Within DD-PBE0 on HSE06 geometries, an Y–F defect pair (Y_Ge–F_O) in alpha-quartz germania [P3_121] (charge +1, spin 1/2, about C1 symmetry, nucleus: Ge with 4 O at 1.73 to 1.74 Å, 4.41 Å from the atom with the most spin) is found to have a nuclear quadrupole coupling constant CQ of ⁷³Ge of 7.49 MHz and a spin density integrated over the atom's Voronoi cell of 0.000 electrons.